Computed values

* monoclinic HfO2 in P21/c, Tc on Hf's site, charge -2, spin 1/2, about C1 symmetry, nucleus: O with 3 Hf at 2.08 to 2.12 Å, 2.66 Å from the atom with the most spin: HSE06 hybrid DFT isotropic hyperfine parameter a for ¹⁷O -33.2 MHz, ¹⁷O anisotropic HFCC A_aniso (A∥ = A_iso + 2A_aniso) -5.66 MHz, CQ(¹⁷O) 1.55 MHz, electric field gradient asymmetry parameter 0.50, integrated spin magnetization in the atom's Voronoi volume 0.041 electrons, atomic s spin population ρs (PAW sphere) 0.004 electrons
* α-Al2O3 in R-3c, Ca on Al's site next to N on O's site, charge -1, spin 1/2, about C1 symmetry, nucleus: O with 4 Al at 1.85 to 1.99 Å, 2.59 Å from the atom with the most spin: HSE06 hybrid DFT isotropic hyperfine parameter a for ¹⁷O -13.5 MHz, ¹⁷O anisotropic HFCC A_aniso (A∥ = A_iso + 2A_aniso) -6.89 MHz, CQ(¹⁷O) 2.39 MHz, electric field gradient asymmetry parameter 0.53, integrated spin magnetization in the atom's Voronoi volume 0.038 electrons, atomic s spin population ρs (PAW sphere) 0.002 electrons